Simulation summary

Formula; Space group; Functional; Remark; ΔEf [eV per atom]
Zn4CdSSe4; I-4m2; DFT (PBEsol); -; -0.66
Al3GaAs2Sb2; P-4m2; DFT-LDA; doubtful: it includes the strain energy of another functional's geometry; -0.27